DFT results

| crystal | space group | case | method | remark | result | measured |
|---|---|---|---|---|---|---|
| LaMnSbO6 | P312 | +1% biaxial strain in the (0001) plane | rVV10+U | - | net magnetic moment μ 0.3 Bohr magnetons per atom | - |
| W3S2Se4 | P3m1 | +1% strain applied along the [11-20] axis | r2SCAN+rVV10 | - | total energy per atom referenced to zero strain 1.229 meV atom⁻¹; uniaxial stress σ (positive in tension) 1.958 GPa | - |
| Nb3Al4 | I4/mmm | - | TASK | - | calculated energy gap 0.0 eV | - |
| ordered BeCd0.5Zn0.5Se2 | I-42m | - | DFT (r2SCAN) | - | formation energy from the elements -0.8 eV/atom | - |
| anatase (titania) | - | - | rev-vdW-DF2 | - | hole effective mass (harmonic mean over directions) 1.446 m_e | hole mass = 0.8 m_e (anatase) |
| Ca2Ag3Ga | R-3m | - | SevenNet-l3i5 (machine-learned potential) | without LO-TO splitting | ω_max(Γ) 183 cm-1 | - |
| ordered Mg0.5Hg0.5PbP2 | I-4 | - | HSEsol | - | calculated energy gap 0.2 eV | - |
| TlZnSbBr6 | P312 | - | hybrid DFT (HSE06) | - | calculated direct band gap 3.421 eV; hole effective mass (harmonic mean over directions) 2.147 m_e | - |